Simulation summary

Formula  System  Theory  Remark  Result
Ru(0001) with 1 ML of H in fcc sites  C atom (in C4H9O; bonded to 3 H and C) of reacted butanal (turned into C4H9O (with H from the slab, on Ru)), surface concentration Γ = 0.99 nm⁻²  r²SCAN ΔSCF on r²SCAN+rVV10 geometries  not checked against measurements; other products may be lower  initial-state part of the C 1s shift (relative to C bonded to 3 H and C in gaseous butanal, after adding the adsorbate-free surface's work function) 0.35 eV
clean TiN(100) surface  C atom (bonded to 3 H and N; one of 8 alike) of intact adsorbed Hf(NMe2)4, surface concentration Γ = 0.86 nm⁻²  r²SCAN ΔSCF on r²SCAN+rVV10 geometries  not checked against measurements  initial-state part of the C 1s shift (relative to C bonded to 3 H and N in gaseous Hf(NMe2)4, after adding the adsorbate-free surface's work function) 0.34 eV
silicon (100) surface (2×1) whose dimers each carry one hydrogen atom and one OH group, with all the groups on the same side of the row  C atom (in C4F5; bonded to 2 F and C; 1.9 Å above the adsorbate-free surface's top heavy atom) of reacted hexafluorobutadiene (split into C4F5 (on Si) and F (on Si)), surface concentration Γ = 0.85 nm⁻²  r²SCAN ΔSCF on r²SCAN+rVV10 geometries  not checked against measurements; other products may be lower  initial-state part of the C 1s shift (relative to C bonded to 2 F and C in gaseous C4F6) -0.70 eV
pristine Mo(110)  C atom (bonded to 3 H and N; one of 8 alike) of intact adsorbed Hf(NMe2)4, surface concentration Γ = 0.89 nm⁻²  r²SCAN ΔSCF on r²SCAN+rVV10 geometries  not checked against measurements  initial-state part of the C 1s shift (relative to C bonded to 3 H and N in gaseous Hf(NMe2)4, after adding the adsorbate-free surface's work function) 1.76 eV
pristine Ir(111)  C atom (in C14H17Ru; bonded to H, 2 C and Ru; one of 4 alike) of reacted Ru(EtCp)2 (split into C14H17Ru (on Ir) and H (on Ir)), surface concentration Γ = 0.98 nm⁻²  r²SCAN ΔSCF on r²SCAN+rVV10 geometries  not checked against measurements; other products may be lower  initial-state part of the C 1s shift (relative to C bonded to H, 2 C and Ru in gaseous Ru(EtCp)2, 1.43, 1.43 and 2.18 Å from its heavy neighbours, after adding the adsorbate-free surface's work function) 2.26 eV
ZrO2(-111) (monoclinic, clean surface)  C atom (in C4F4; bonded to F and C, and to O of the surface) of reacted hexafluorobutadiene (split into C4F4 (on O and Zr) and 2 × F (on Zr)), surface concentration Γ = 0.75 nm⁻²  r²SCAN ΔSCF on r²SCAN+rVV10 geometries  not checked against measurements; other products may be lower  initial-state part of the C 1s shift (relative to C bonded to 2 F and C in gaseous C4F6) 0.67 eV